Task: estimate the r²SCAN+rVV10 result for a C atom (bonded to 3 H and C; one of 2 alike) of intact adsorbed acetone on pristine (010) facet of Pnma NiSi (smallest lattice constant b) (adsorbate coverage of 0.89 per nm²) (remark: the thin slab distorts; the surface is metastable, as it has a lower form).
Answer: shortest C–H bond length 1.09 angstrom, largest bond length d(C–H) 1.10 angstrom, d_C-C 1.52 angstrom and vertical distance above the highest heavy atom of the adsorbate-free surface 2.7 angstrom

Q: What does r²SCAN+rVV10 give for a C atom (bonded to 3 H and C) of intact adsorbed EtSH on bare Ir(111) slab (adsorbate coverage of 0.98 per nm²)?
A: The shortest C–H bond length is 1.09 angstrom, the largest bond length d(C–H) is 1.10 angstrom, the d_C-C is 1.51 angstrom and the vertical distance above the highest heavy atom of the adsorbate-free surface is 3.4 angstrom.

Q: What does r²SCAN+rVV10 give for a C atom (bonded to 2 H and C, and to 2 Ru of the surface; one of 2 alike) of intact adsorbed C2H4 on bare Ru(0001) slab (adsorbate coverage of 0.99 per nm²)?
A: The shortest C–H bond length is 1.09 angstrom, the largest bond length d(C–H) is 1.14 angstrom, the d_C-C is 1.45 angstrom, the min. C-Ru bond length (to surface) is 2.18 angstrom, the length of the longest bond from carbon to surface ruthenium is 2.36 angstrom and the vertical distance above the highest heavy atom of the adsorbate-free surface is 1.9 angstrom.

Q: What does r²SCAN+rVV10 give for a C atom (bonded to 3 H and Al; one of 2 alike) of intact adsorbed AlMe2(OiPr) on surface-hydroxylated (0001) α-Al2O3 (areal density of bridging OH = 15.3 nm⁻²) (adsorbate coverage of 0.73 per nm²)?
A: The shortest C–H bond length is 1.09 angstrom, the largest bond length d(C–H) is 1.10 angstrom, the d_C-Al is 1.97 angstrom and the vertical distance above the highest heavy atom of the adsorbate-free surface is 2.8 angstrom.

Q: What does r²SCAN+rVV10 give for a C atom (in a molecule with no bond to the surface; bonded to 3 H and N; one of 8 alike) of intact adsorbed Sn(NMe2)4 on α-cristobalite SiO2(101) surface with 4.9 single silanol groups per nm² (adsorbate coverage of 0.61 per nm²)?
A: The shortest C–H bond length is 1.09 angstrom, the largest bond length d(C–H) is 1.10 angstrom, the d_C-N is 1.47 angstrom and the vertical distance above the highest heavy atom of the adsorbate-free surface is 2.4 angstrom.

Task: estimate the r²SCAN+rVV10 result for a C atom (in C4H10Al; bonded to 3 H and C; 3.9 Å above the adsorbate-free surface's top heavy atom) of reacted AlEt3 (split into C4H10Al (on Mo) and C2H5 (on Mo)) on bare Mo(110) (coverage 0.89 per nm²) (remark: other products may be lower).
Answer: shortest C–H bond length 1.09 angstrom, largest bond length d(C–H) 1.10 angstrom and d_C-C 1.53 angstrom

Task: estimate the r²SCAN+rVV10 result for a C atom (bonded to 3 H and In, and to Ru of the surface; one of 2 alike) of intact adsorbed InMe3 on bare RuAl (110) substrate (adsorbate coverage of 1.00 per nm²) (remark: at best metastable, as a reacted form is lower).
Answer: shortest C–H bond length 1.09 angstrom, largest bond length d(C–H) 1.12 angstrom, d_C-In 2.26 angstrom, length of the C-Ru bond to the substrate 2.46 angstrom and vertical distance above the highest heavy atom of the adsorbate-free surface 2.6 angstrom

Task: estimate the r²SCAN+rVV10 result for a C atom (in C6H17HfN2O; bonded to 2 H, N and C; one of 2 alike) of the adsorbed product of the step O-Hf(NEtMe)3* + H2O → O-Hf(NEtMe)2(OH)* + HNEtMe (earlier: Hf(NEtMe)4 binds at O-H and loses NEtMe as HNEtMe) on hydroxylated monoclinic HfO2(001) surface (7.6 bridging OH/nm²) (adsorbate coverage of 0.95 per nm²) (remark: the product may have lower forms).
Answer: shortest C–H bond length 1.09 angstrom, largest bond length d(C–H) 1.10 angstrom, d_C-N 1.45 angstrom, d_C-C 1.53 angstrom and vertical distance above the highest heavy atom of the adsorbate-free surface 2.8 angstrom

Task: estimate the r²SCAN+rVV10 result for a C atom (in C3H9Si; bonded to 3 H and Si; one of 3 alike) of the adsorbed product of the step SiMe3(NMe2) → SiMe3* + NMe2* on bare Cu(111) slab (adsorbate coverage of 1.14 per nm²) (remark: the product may have lower forms).
Answer: shortest C–H bond length 1.09 angstrom, largest bond length d(C–H) 1.10 angstrom, d_C-Si 1.89 angstrom and vertical distance above the highest heavy atom of the adsorbate-free surface 3.0 angstrom

Task: estimate the r²SCAN+rVV10 result for a C atom (bonded to 3 H and N; one of 6 alike) of intact adsorbed HfCp(NMe2)3 on bare cubic TaN(100), distorted (coverage 0.65 per nm²) (remark: the thin slab distorts; the surface is metastable, as it has a lower form; a bond of the surface opens).
Answer: shortest C–H bond length 1.09 angstrom, largest bond length d(C–H) 1.10 angstrom, d_C-N 1.47 angstrom and vertical distance above the highest heavy atom of the adsorbate-free surface 2.2 angstrom

Task: estimate the r²SCAN+rVV10 result for a C atom (in CH3; bonded to 3 H, and to Si of the surface) of reacted InMe3 (split into C2H6In (on Si and Ti) and CH3 (on Si)) on bare C54-phase TiSi2(001) (adsorbate coverage of 0.64 per nm²) (remark: the thin slab distorts; the surface is metastable, as it has a lower form; other products may be lower).
Answer: shortest C–H bond length 1.09 angstrom, largest bond length d(C–H) 1.11 angstrom, length of the C-Si bond to the substrate 1.94 angstrom and vertical distance above the highest heavy atom of the adsorbate-free surface 2.0 angstrom

Q: What does r²SCAN+rVV10 give for a C atom (bonded to 3 H and C; one of 2 alike) of intact adsorbed acetylacetone (enol) on bare InP (110) substrate (adsorbate coverage of 0.68 per nm²)?
A: The shortest C–H bond length is 1.09 angstrom, the largest bond length d(C–H) is 1.10 angstrom, the d_C-C is 1.48 angstrom and the vertical distance above the highest heavy atom of the adsorbate-free surface is 2.8 angstrom.